Simulation summary

compound, space group, case, theory, remark, result
acid dissociation [Pt(NH₂OH)(H₂O)₃]²⁺ ⇌ [Pt(NH₂OH)(OH)(H₂O)₂]⁺ + H⁺ in water, -, "ligand, in any protonation state: hydroxylamine", ωB97M-V/C-PCM//B3LYP-D4 with no outer waters and a literature proton hydration energy, the same calculation in ωB97M-V/SMD missed its lab check, "dissociation constant (pKa, 25 °C) -8.8"
GaSb, F-43m, "in biaxial tension in (100), equal strains in the plane, free along its normal", DFT-PBEsol, not checked against measurements, ideal biaxial strength (first maximum of the true stress) 5.72 GPa; biaxial engineering strain at peak stress 12 %
a regular Si-N bond near the interface of nitrided SiO2 on the polar faces of 4H-SiC, -, "0.3 Å into the amorphous SiO2 from interface 1, the Si face, (0001), of 4H-SiC against nitrided SiO2, total charge 0, reaction: Si-N + NH3 → Si-NH2 + H-N", HSE06 + transition-state theory with a kT/h prefactor, "one path at one site in one model; more than one step, with one saddle converged; not checked against measurements", "order of magnitude, log10(k/s⁻¹), of the forward rate with zero-point vibrational energy correction at 125 °C -26.1; order of magnitude, log10(k/s⁻¹), of the forward rate with zero-point vibrational energy correction at 400 °C -9.9; decadic logarithm of the ZPVE-corrected rate constant of the reverse reaction in s⁻¹ at 125 °C 2.2; decadic logarithm of the ZPVE-corrected rate constant of the reverse reaction in s⁻¹ at 400 °C 6.8"
oxygen vacancy with 2 adjacent Hf replaced by 2 La near the interface between amorphous HfO₂ and amorphous SiO₂, -, "d_int = 5.5 Å (in a-HfO₂, from interface #1)", DFT-HSE06, one site in one model, "total spin magnetisation in charge state -1 1 Bohr magnetons; largest Hirshfeld-projected spin on any one atom, an Hf atom, charge state -1 0.23 Bohr magnetons"
wurtzite GaN, -, "Li_Ga–Mg_Ga pair, spin-polarized, total moment 2 μB at charge state -1 and 1 μB at charge state -2", DFT-HSE06, the pair isn't bound at some charges, generalised configuration coordinate offset ΔQ between the -1 and -2 charge states 1.81 amu^½ Å; maximum ionic displacement between the -1 and -2 charge states 0.17 Å
alpha-Al₂O₃, -, "point defect C_Al, spin magnetic moments of 0 and 1 μB in charge states -1 and -2, respectively, metastable in charge state -1", HISS, it has rearranged away from the named sites; one charge is never the lowest (negative U); this method missed its lab check, ε(-2/-1) − E_v 6.40 eV; E_c − ε(-2/-1) 3.04 eV
RhCl(PF₃)₂* → Rh(PF₃)₂* + Cl* on Rh(111) already carrying 5.1 × 10¹⁴ C₂H₅/cm², -, lateral cell area: 1.57 nm², harmonic transition-state theory on rev-vdW-DF2, "this method missed its lab check on clean surfaces' barriers; the barrier may be too high, as the path starts above the reactants' lowest state; no saddle was found on the path; may be too fast, as any rise to the separated fragments isn't counted", "log10 of the forward rate constant in s⁻¹ at 200 °C 10.0; log10 of the forward rate constant in s⁻¹ at 300 °C 10.6; log10 of the forward rate constant in s⁻¹ at 400 °C 11.1; common logarithm of the reaction probability per surface collision from the gas phase at 300 °C, layer blocking not included 0.0"
glassy InGaZnO₄, -, metal atom (of those within 4 Å) whose 1s level changes most at interstitial H (charge +1), HSE06 on r²SCAN geometries, such values missed their lab check; a learned potential made the glass; some sites include a lasting rearrangement of the glass, "mean abs(C_Q) of ⁷¹Ga for 26 sites with Ga as that atom 17.9 MHz; ⁷¹Ga nuclear quadrupole coupling constant C_Q (smallest absolute value, 26 sites with Ga in that position) 9.4 MHz; magnitude of the strongest ⁷¹Ga NMR quadrupolar coupling C_Q among 26 such Ga sites 31.1 MHz; 1σ spread of the ⁷¹Ga NQCC (C_Q, absolute value) across 26 Ga-occupied sites 5.3 MHz; average magnitude of ⁷¹Ga C_Q in GaO_4 environments (18 sites) 18.0 MHz"
amorphous indium zinc oxide with an atomic In:Zn ratio of 1:5, -, "In atom (bonded to 5 O and 1 H; to 6 O without the defect; 2.21 Å from the defect) at an O vacancy holding one H (charge +1; as H on metal; the missing O was bonded to 2 In and 2 Zn; nearest metals Zn at 1.9 Å, In at 2.2 Å, In at 2.4 Å, Zn at 2.7 Å and Zn at 3.6 Å)", DFT-r2SCAN, "not checked against measurements; a learned potential made the glass; without the cell's charged background, about 0.2 eV higher per unit of positive charge; with the core hole its sign may differ", "In 1s XPS binding energy shift (initial-state approximation) referenced to the mean of all In sites in the defect-free film 0.48 eV; In 1s binding energy shift in the initial-state approximation, relative to the same atom without the defect 0.26 eV"
HCHO* dissociating to CH₂* + O* on Ir(111) at 2.5 Me-amd/nm², -, "1.61 nm² cell, Me-amd: N,N'-dimethylacetamidinate", r²SCAN+rVV10//rev-vdW-DF2, not checked against measurements, "reaction energy relative to isolated adsorbed species, without coadsorbate interactions -0.09 eV"
"As dangling bond (backed by one As, one Ga and one In) with added SH near the interface of Al₂O₃ on As-terminated In₀.₅Ga₀.₅As(001)", -, "depth 1.3 Å in In₀.₅Ga₀.₅As from interface 2, between its lower As-terminated (001) face and Al₂O₃", HISS, "one site in one model; the defect moves or rebonds away from this site; the site was built around H, so may be tight; a lower structure may be missing; the passivant also bonds to other atoms; a nearby site is lower; a lower state of another sort isn't counted; not checked against measurements", "SH dissociation energy to the free SH radical, Fermi level at the valence-band edge of In₀.₅Ga₀.₅As 2.02 eV"
Cu, Fm-3m, "pair of substitutional Mn and Si atoms on the Cu sublattice, separated by 4.40 Å, their lattice sites by 4.37 Å, 2 host atoms adjacent to both, 108-site supercell", DFT-r2SCAN, this method missed its lab check on indium's pairs in Cu and Ag, E_b (positive if bound) 0.000 eV